ScGe in Pnma
functional: PBEsol
density of electronic states g(E) within roughly 0.4 eV on either side of the Fermi level: 0.495 states/eV per atom

Sc₃Te₄ in #55, neutral V_Sc (site 2 of 2), 28-atom cell
functional: HSE06
density of electronic states g(E) within roughly 0.4 eV on either side of the Fermi level: 0.124 states/eV per atom

Ni₅Si in #59
functional: r2SCAN
density of electronic states g(E) within roughly 0.4 eV on either side of the Fermi level: 0.900 states/eV per atom
near-EF spin polarization: -40.52 %
highest spin magnetic moment among all atomic sites: 0.448 μB

Zr5AlSb3 in P63/mcm, Hg substituting for Al, 1 in 4
functional: PBEsol
density of electronic states g(E) within roughly 0.4 eV on either side of the Fermi level: 0.499 states/eV per atom

NbMoSeTe3 in P3m1
functional: rVV10
density of electronic states g(E) within roughly 0.4 eV on either side of the Fermi level: 0.535 states/eV per atom
near-EF spin polarization: -5.35 %
highest spin magnetic moment among all atomic sites: 0.352 μB

AlB2-type BaGa₂
functional: vdW-DF-C09
density of electronic states g(E) within roughly 0.4 eV on either side of the Fermi level: 0.573 states/eV per atom

La₅Ag in #123, Zn_Ag, 1 in 4
functional: PBEsol
density of electronic states g(E) within roughly 0.4 eV on either side of the Fermi level: 1.356 states/eV per atom

PdNiSn in P21/m
functional: r2SCAN
density of electronic states g(E) within roughly 0.4 eV on either side of the Fermi level: 0.384 states/eV per atom

Ca₂ZnSi in #225
functional: optB88-vdW
density of electronic states g(E) within roughly 0.4 eV on either side of the Fermi level: 0.301 states/eV per atom

Cr₃GaN in #166
functional: mBEEF
density of electronic states g(E) within roughly 0.4 eV on either side of the Fermi level: 0.858 states/eV per atom

alpha-Sn in Fd-3m, Mg substituting for Sn, 1 in 32
functional: r2SCAN
remark: doubtful
density of electronic states g(E) within roughly 0.4 eV on either side of the Fermi level: 0.253 states/eV per atom

CoPtNi₃Al₃ in #6, neutral Al_Ni (site 2 of 3), 24-atom cell
functional: AM05
density of electronic states g(E) within roughly 0.4 eV on either side of the Fermi level: 0.547 states/eV per atom